First-principles data

[DFT-PBE] BiAlO3 (R3m): ΔH_f = -2.04 eV per atom
[DFT (LDA)] orthorhombic ScB₃N₄ (Pmm2) (remark: doubtful: it includes the strain energy of another functional's geometry): ΔH_f = -0.77 eV per atom
[DFT-r2SCAN] KYHf2O6 (P4/mmm): ΔH_f = -3.53 eV per atom
[DFT-PBE] rhombohedral silver metaphosphate (AgPO₃) (R3m): ΔH_f = -1.19 eV per atom
[DFT-r2SCAN] tetragonal ScHf₂TaO₈ (I4̄): ΔH_f = -3.65 eV per atom
[PET-OMat-S (machine-learned potential)] Hf5SiN8 (F-43m): ΔH_f = -1.51 eV per atom
[DFT-PBE] tetragonal SrAgSeH (P4/nmm): ΔH_f = -0.78 eV per atom
[PET-OMAD-S (machine-learned potential)] Nb2CN (I4/mmm): ΔH_f = -0.92 eV per atom